{"formula": "orthorhombic WPd2", "sg": "Immm", "xc": "r²SCAN", "density [g/cm³]": 14.74, "mean distance to the nearest neighbour [Å]": 2.727, "lattice constant a [Å]": 2.756, "lattice constant b [Å]": 3.946, "lattice constant c [Å]": 8.218, "mean distance from the W site to its 12 nearest neighbours [Å]": 2.760}
{"formula": "Lu2AgSn", "sg": "Fm-3m", "xc": "GGA-PBEsol", "volume [Å³ per atom]": 22.7}